First-principles data

1. 2H-aluminium nitride, Sc(Al)–Y(Al) center, charge -1, spin 1/2, about C1 symmetry, nucleus: Al with 4 N at 1.86 to 1.93 Å, 3.04 Å from the atom with the most spin: r2SCAN on HSE06 geometries ²⁷Al CQ -3.75 MHz, spin density integrated over the atom's Voronoi cell 0.112 electrons
2. α-aluminum(III) oxide (No. 167), Hf(Al)–Va(Al) center, charge -1, spin 1/2, about C1 symmetry, nucleus: Al with 6 O at 1.83 to 1.96 Å, 1.87 Å from the atom with the most spin: DFT-HSE06 ²⁷Al CQ -1.93 MHz, asymmetry of the EFG tensor 0.24, spin density integrated over the atom's Voronoi cell -0.007 electrons, local s-channel spin population (PAW-sphere projection) -0.003 electrons, l = 1 component of the spin population in the atom's PAW sphere -0.005 electrons, atomic d spin population ρd (PAW sphere) -0.001 electrons